We ran DFT-r2SCAN on an O atom (bonded to 2 In, 1 Ga and 1 Zn; 3.84 Å from the defect) at an O vacancy holding one H (charge -1; as H on metal; the missing O was bonded to 3 Ga; nearest metals Ga at 1.6 Å, Ga at 1.8 Å, Ga at 2.1 Å, Ga at 3.4 Å and Ga at 3.6 Å) in amorphous In-Ga-Zn-O (In:Ga:Zn = 1:3:2) (remark: such values missed their lab check; a learned potential made the glass; metals trap two of the electrons, and in HSE06 such forms are almost never as stable as charge +1) and found that its quadrupole coupling C_Q of ¹⁷O is -2.50 MHz and its field-gradient asymmetry η is 0.38.